First-principles data

Compound, Symmetry, System, Theory, Formation energy from the elements [eV/atom]
rhombohedral AgBi₂O₆Sb, R3, -, r2SCAN+rVV10, -1.25
monoclinic Hf₄S₅, Cm, spin-unpolarized, r2SCAN+rVV10, -1.76
Zr3SiO8, I-42m, -, DFT (r2SCAN), -3.54
orthorhombic Be₃MgO₄, Cmc2₁, -, hybrid DFT (HSE06), -2.78
orthorhombic HfVZn₂, Imm2, -, DFT (r2SCAN), -0.20
orthorhombic Mn₁₃Pd₇Zn, Imm2, -, DFT (r2SCAN), -0.36
orthorhombic B₂La₃, Cmmm, -, DFT (r2SCAN), -0.14
rhombohedral Fe₂LaNaO₆, R32, -, DFT (r2SCAN), -2.15
trigonal Ga₂IrO₆, P321, -, DFT (r2SCAN), -1.41
CoRu, P63/mmc, -, DFT (r2SCAN), 0.23
hexagonal CoMgP₄W₂, P6̄m2, -, r2SCAN+rVV10, -0.54
triclinic C₂Ga₂N₄O, P1, -, r2SCAN+rVV10, -0.53
tetragonal Mn₂MoO₆, P4₂/mnm, -, r2SCAN+U, -1.95
Al3CO2, P1, -, r2SCAN+rVV10, -1.84
orthorhombic BiCGaO₅, P2₁2₁2₁, -, r2SCAN+rVV10, -1.64
monoclinic Ag₃GaSe₄Sr, C2/c, -, DFT (r2SCAN), -0.77